SrZnO2 [R-3m], -1% biaxial strain in the (10-10) plane / r2SCAN / hole effective mass (harmonic mean over directions): 1.386 m_e / E_strain: 1.683 meV per atom / ⟨σ∥⟩ (tension positive): -1.363 GPa